perovskite KNbO3, (110) film at -2% biaxial strain, space group Amm2, pseudocubic axes a ≤ b | r2SCAN+rVV10 (remark: not checked against measurements) | average a-axis polar displacement of niobium atoms 0.127 angstrom | average b-axis polar displacement of niobium atoms 0.127 angstrom | avg. Nb polar shift ∥ c 0.000 angstrom